Simulation summary

r²SCAN+rVV10 run on InNiGe (F-43m), neutral Ni-on-Ge antisite, 24-atom cell, from the pure elements (remark: doubtful) finished: formation energy E_f = 0.97 eV
DFT (LDA) run on lithium aluminum diselenide (LiAlSe2) (I-42d), neutral missing Al atom, 32-atom cell, from the pure elements (remark: doubtful: it includes the strain energy of another functional's geometry) finished: formation energy E_f = 5.15 eV
SevenNet-0 (machine-learned potential) run on MgLaNi2Si2 (P-3m1), neutral La vacancy, 24-atom cell, from the pure elements finished: formation energy E_f = 3.27 eV
MS0 run on Ga7AlSb8 (Pmm2), neutral Al-on-Ga antisite (site 3 of 5), 32-atom cell, from the pure elements (remark: doubtful: it includes the strain energy of another functional's geometry) finished: formation energy E_f = -0.21 eV
DFT-HSE06 run on GaAlBN3 (Cmc21), neutral Al-on-Ga antisite, 24-atom cell, from the pure elements (remark: doubtful: it includes the strain energy of another functional's geometry) finished: formation energy E_f = -1.96 eV
HSE06+D3(BJ) run on Hf3TiS4Se4 (P-3m1), neutral Ti interstitial, 36-atom cell, from the pure elements (remark: doubtful: it includes the strain energy of another functional's geometry) finished: formation energy E_f = -0.93 eV
PET-OMat-S+D3(BJ) (machine-learned potential) run on vanadium trichloride (VCl3) (P-31m), neutral missing vanadium atom, 24-atom cell, V-rich finished: formation energy E_f = 3.22 eV
r²SCAN+SOC run on Y2Pt2Bi (P4/mbm), neutral missing Y atom, 30-atom cell, from the pure elements (remark: doubtful: it includes the strain energy of another functional's geometry) finished: formation energy E_f = 4.13 eV